Simulation summary

HSE run on Cd2Mg2STe3 (Amm2) finished: computed band gap = 1.89 eV
HSE06+D3(BJ) run on Ga4SeS3 (Cm) (remark: without LO-TO splitting) finished: highest Γ-point phonon frequency = 373 cm⁻¹
r²SCAN run on Ba2Ca4P2SbAs (I4mm) finished: heat of formation = -1.24 eV per atom
rev-vdW-DF2 run on LiBaSb (#187), using the LiBaAs cell parameters (remark: without LO-TO splitting) finished: highest Γ-point phonon frequency = 436 cm⁻¹
GGA-PBEsol run on Sc₄Se₃STe₂ (#5), +2% (010) biaxial strain finished: atomic volume = 26.0 Å^3/atom
HSE run on Ti₂SiC (#160) (remark: without LO-TO splitting) finished: highest Γ-point phonon frequency = 660 cm⁻¹
HSE run on PdAu₂Zn₂ (#166) finished: atomic volume = 15.6 Å^3/atom
HSE run on Al₂BiSbTe₄ (#10), external pressure of 3 GPa (remark: without LO-TO splitting) finished: highest Γ-point phonon frequency = 270 cm⁻¹